Simulation summary

r2SCAN+U+rVV10 run on FeReF7 (Fmmm, #69) finished: density = 4.90 g/cm³, energy above competing phases = 63 meV/atom
r²SCAN run on HfNiGa (P-62m) finished: density = 11.26 g/cm³, energy above competing phases = -65 meV/atom, cohesive energy = 5.31 eV/atom, states at Fermi level = 0.25 per eV per atom